1. amorphous In-Ga-Zn oxide (In:Ga:Zn = 2:3:1), In atom (bonded to 6 O; 3.36 Å from the defect) at an O vacancy holding one H (charge -1; as H on metal; the missing O was bonded to 1 In, 1 Ga and 2 Zn; nearest metals Zn at 1.8 Å, Zn at 1.9 Å, Ga at 2.1 Å, In at 2.4 Å and In at 3.4 Å): r2SCAN (remark: not checked against measurements; a learned potential made the glass; metals trap two of the electrons, and in HSE06 such forms are almost never as stable as charge +1; without the cell's charged background, about 0.2 eV higher per unit of positive charge; with the core hole its sign may differ) initial-state In 1s core-level binding energy shift relative to the In average in the defect-free film -0.27 eV, initial-state In 1s core-level binding energy shift relative to the same atom in the defect-free structure -0.38 eV
2. amorphous In-Zn-O with In:Zn = 2:1, In atom (bonded to 6 O; 3.70 Å from the defect) at an O vacancy (charge 0; the missing O was bonded to 2 In and 1 Zn; nearest metals In at 1.5 Å, In at 1.9 Å, Zn at 2.1 Å, Zn at 3.6 Å and In at 3.6 Å): r2SCAN (remark: not checked against measurements; a learned potential made the glass; includes a lasting rearrangement of the glass; with the core hole its sign may differ) initial-state In 1s core-level binding energy shift relative to the In average in the defect-free film 0.26 eV, initial-state In 1s core-level binding energy shift relative to the same atom in the defect-free structure 0.03 eV
3. amorphous multicomponent oxide with In, Ga and Zn cations in a mole ratio of 5:1:3, In atom (bonded to 6 O; 2.88 Å from the defect) at an O vacancy holding two H (charge +2; as one H on metal and a hydroxyl; the missing O was bonded to 2 In and 2 Zn; nearest metals In at 1.9 Å, Zn at 2.1 Å, Zn at 2.2 Å, In at 2.6 Å and Zn at 3.7 Å): r2SCAN (remark: not checked against measurements; a learned potential made the glass; without the cell's charged background, about 0.2 eV higher per unit of positive charge; with the core hole its sign may differ) initial-state In 1s core-level binding energy shift relative to the In average in the defect-free film 0.24 eV, initial-state In 1s core-level binding energy shift relative to the same atom in the defect-free structure 0.08 eV
4. amorphous multicomponent oxide with In, Ga and Zn cations in a mole ratio of 3:1:1, In atom (bonded to 6 O; 3.46 Å from the defect) at an O vacancy with one H 4.0 Å away (charge -1; as H on metal; the missing O was bonded to 2 In and 2 Zn; the metals nearest to the vacant site are Ga at 1.6 Å, In at 1.6 Å, Zn at 2.1 Å, Ga at 3.2 Å and Zn at 3.4 Å): r2SCAN (remark: not checked against measurements; a learned potential made the glass; it may ionize in a larger cell; metals trap two of the electrons, and in HSE06 such forms are almost never as stable as charge +1; without the cell's charged background, about 0.2 eV higher per unit of positive charge; with the core hole its sign may differ) initial-state In 1s core-level binding energy shift relative to the In average in the defect-free film 0.12 eV, initial-state In 1s core-level binding energy shift relative to the same atom in the defect-free structure -0.09 eV
5. amorphous In-Ga-Zn oxide (In:Ga:Zn = 10:1:1), In atom (bonded to 5 O; 3.89 Å from the defect) at an O vacancy (charge +2; the missing O was bonded to 4 In; nearest metals In at 2.2 Å, In at 2.4 Å, In at 2.7 Å, In at 2.8 Å and In at 3.5 Å): r2SCAN (remark: not checked against measurements; a learned potential made the glass; without the cell's charged background, about 0.2 eV higher per unit of positive charge; with the core hole its sign may differ) initial-state In 1s core-level binding energy shift relative to the In average in the defect-free film 0.00 eV, initial-state In 1s core-level binding energy shift relative to the same atom in the defect-free structure 0.07 eV
6. amorphous In-Ga-Zn oxide (In:Ga:Zn = 2:1:3), In atom (bonded to 5 O; to 6 O without the defect; 2.48 Å from the defect) at an O vacancy holding two H (charge 0; as two H on metals; the missing O was bonded to 3 In and 1 Zn; nearest metals In at 2.0 Å, Zn at 2.3 Å, In at 2.5 Å, In at 2.5 Å and Zn at 2.6 Å): r2SCAN (remark: not checked against measurements; a learned potential made the glass; with the core hole its sign may differ) initial-state In 1s core-level binding energy shift relative to the In average in the defect-free film -0.13 eV, initial-state In 1s core-level binding energy shift relative to the same atom in the defect-free structure 0.28 eV
7. amorphous In-Ga-O with In:Ga = 2:1, In atom (bonded to 6 O; 3.64 Å from the defect) at an O vacancy with one H 2.6 Å away (charge -1; as H on metal; the missing O was bonded to 3 In and 1 Ga; the metals nearest to the vacant site are In at 1.7 Å, Ga at 2.2 Å, In at 2.2 Å, Ga at 2.5 Å and Ga at 3.5 Å): r2SCAN (remark: not checked against measurements; a learned potential made the glass; metals trap two of the electrons, and in HSE06 such forms are almost never as stable as charge +1; without the cell's charged background, about 0.2 eV higher per unit of positive charge; with the core hole its sign may differ) initial-state In 1s core-level binding energy shift relative to the In average in the defect-free film -0.23 eV, initial-state In 1s core-level binding energy shift relative to the same atom in the defect-free structure 0.14 eV
8. amorphous In-Zn-O with In:Zn = 1:2, In atom (bonded to 4 O and 1 H; to 5 O without the defect; 1.95 Å from the defect) at an O vacancy holding one H (charge +1; as H on metal; the missing O was bonded to 2 In and 2 Zn; nearest metals Zn at 1.9 Å, In at 2.1 Å, In at 2.2 Å, Zn at 2.7 Å and Zn at 3.4 Å): r2SCAN (remark: not checked against measurements; a learned potential made the glass; includes a lasting rearrangement of the glass; without the cell's charged background, about 0.2 eV higher per unit of positive charge; with the core hole its sign may differ) initial-state In 1s core-level binding energy shift relative to the In average in the defect-free film 0.41 eV, initial-state In 1s core-level binding energy shift relative to the same atom in the defect-free structure 0.16 eV
9. amorphous multicomponent oxide with In, Ga and Zn cations in a mole ratio of 1:3:6, In atom (bonded to 5 O; 2.97 Å from the defect) at interstitial H (charge +1; as a hydroxyl; nearest metals Ga at 2.5 Å, Zn at 2.6 Å, In at 3.0 Å, Zn at 3.0 Å and Zn at 3.1 Å): r2SCAN (remark: not checked against measurements; a learned potential made the glass; without the cell's charged background, about 0.2 eV higher per unit of positive charge; with the core hole its sign may differ) initial-state In 1s core-level binding energy shift relative to the In average in the defect-free film 0.17 eV, initial-state In 1s core-level binding energy shift relative to the same atom in the defect-free structure 0.35 eV
10. amorphous multicomponent oxide with In, Ga and Zn cations in a mole ratio of 1:4:1, In atom (bonded to 6 O; 3.97 Å from the defect) at an O vacancy (charge 0; the missing O was bonded to 3 Ga; nearest metals Ga at 1.2 Å, Ga at 1.7 Å, Ga at 3.0 Å, Zn at 3.1 Å and Ga at 3.5 Å): r2SCAN (remark: not checked against measurements; a learned potential made the glass; with the core hole its sign may differ) initial-state In 1s core-level binding energy shift relative to the In average in the defect-free film -0.03 eV, initial-state In 1s core-level binding energy shift relative to the same atom in the defect-free structure 0.04 eV
11. low-density a-InGaZnO₄ (ρ = 5.24 g/cm³), In atom (bonded to 4 O; to 5 O without the defect; 1.73 Å from the defect) at an O vacancy with one H 3.7 Å away (charge -1; as H on metal; the missing O was bonded to 1 In and 2 Zn; the metals nearest to the vacant site are In at 1.7 Å, Zn at 1.8 Å, Zn at 1.9 Å, Zn at 2.5 Å and Zn at 3.2 Å): r2SCAN (remark: not checked against measurements; a learned potential made the glass; metals trap two of the electrons, and in HSE06 such forms are almost never as stable as charge +1; without the cell's charged background, about 0.2 eV higher per unit of positive charge; with the core hole its sign may differ) initial-state In 1s core-level binding energy shift relative to the In average in the defect-free film -0.15 eV, initial-state In 1s core-level binding energy shift relative to the same atom in the defect-free structure 0.20 eV
12. amorphous multicomponent oxide with In, Ga and Zn cations in a mole ratio of 2:1:2, In atom (bonded to 6 O; 3.76 Å from the defect) at an O vacancy holding one H (charge +1; as H on metal; the missing O was bonded to 2 In and 1 Ga; nearest metals In at 2.0 Å, Ga at 2.0 Å, In at 2.1 Å, Ga at 3.2 Å and Zn at 3.6 Å): r2SCAN (remark: not checked against measurements; a learned potential made the glass; includes a lasting rearrangement of the glass; without the cell's charged background, about 0.2 eV higher per unit of positive charge; with the core hole its sign may differ) initial-state In 1s core-level binding energy shift relative to the In average in the defect-free film -0.09 eV, initial-state In 1s core-level binding energy shift relative to the same atom in the defect-free structure 0.07 eV